Computed values

At the HSEsol level, BaLiBr₃ in Cmcm shows a theoretical least direct gap of 5.33 eV and a density of 4.56 g/cm³.

At the HSEsol level, cubic CsPbCl3 in Pm-3m shows a formation energy of -1.61 eV/atom.

According to PBEsol, AgSbCl in P3̄m1 (compare: mixture) has a volume in PBEsol of 27.82 Å³ per atom and a formation energy in PBEsol of -0.272 eV per atom.

At the r2SCAN level, yttrium hydroxide in P2₁ shows a formation energy of -2.08 eV/atom. In the lab, Y(OH)3 (P63/m) shows a formation enthalpy of -1413 kJ/mol, or -2.092 eV/atom (298 K).

According to r2SCAN, NiCo₂Ta₂Si in Cmcm has a volume of 12.6 Å³/atom.

At the r2SCAN level, Th₃O₄NH in I4̄m2 shows a volume of 14.7 Å³/atom.

According to r2SCAN+U, Pd₁₂Mn₆Na₅O₃₆ in P2/m (remark: the magnetic order is undecided) has a largest atomic moment of 3.38 μB and a magnetisation of 0.34 T.

At the r2SCAN+rVV10 level, CdTl₃SbO₅ in P1̄ shows a density of 8.32 g/cm³, an energy above competing phases of 15 meV/atom and a cohesive energy of 3.75 eV/atom.

According to AFQMC on cohesion (against r2SCAN), NaRbO in P4/nmm has a correction by AFQMC to the cohesive energy of 0.02 eV per atom.

At the r2SCAN level, KAg(CO3)F in Ima2 shows a theoretical least direct gap of 0.50 eV.

At the r2SCAN level, ThGe in Fm3̄m shows a theoretical band gap of 0.00 eV.

According to r2SCAN+rVV10, Ni₄Fe₃V in Cmmm has a volume of 11.1 Å³/atom.

According to r2SCAN+rVV10, PtK₄Te₂ in R3̄m has a density of 3.77 g/cm³ and a cohesive energy of 3.04 eV/atom.

At the r2SCAN level, CuMn₃C in Pm3̄m shows a magnetic moment of 0.00 μB/atom.

According to r2SCAN, Fe₄Sr₃O₁₂ in R3m has a magnetic moment of 0.00 μB/atom.

According to r2SCAN, PdBa₂Ge₂O₇ in C2/c has a magnetic moment of 0.00 μB/atom.

At the r2SCAN level, NaCuFe2S4 in P21/m shows a density of 3.26 g/cm³, an energy above competing phases of 20 meV/atom and a cohesive energy of 3.97 eV/atom.

According to r2SCAN+rVV10, Hg3(BO3)2 in R-3c has a density of 8.19 g/cm³, an energy above competing phases of -20 meV/atom and a cohesive energy of 4.35 eV/atom.

According to r2SCAN+D4, bismuth oxyselenide in Pnma has a theoretical band gap of 1.74 eV.

According to r2SCAN, CuIrS2 in Pnma has a shear modulus of 42 GPa and a Young's modulus of 112 GPa.

According to r2SCAN+rVV10, molybdenum tribromide in P6₃/mcm has a formation energy of -0.77 eV/atom. Experiment gives MoBr3 (phase not stated) a formation enthalpy of -284 kJ/mol, or -0.736 eV/atom (298 K).

According to r2SCAN, InMnRu₂ in Fm3̄m has a largest atomic moment of 3.43 μB, a magnetisation of 0.00 T, a size of the spin polarisation at Fermi level of 0.0 % and a lead of parallel spins over the best other order of -32 meV per magnetic atom.

At the r2SCAN+rVV10 level, Tc₃Nb₃Na₂Te₆ in P6̄ shows a volume of 24.6 Å³/atom.

At the r2SCAN level, SnHfGd in Pnma shows a density of 9.61 g/cm³, an energy above competing phases of 84 meV/atom, a cohesive energy of 5.07 eV/atom and a states at Fermi level of 0.69 per eV per atom.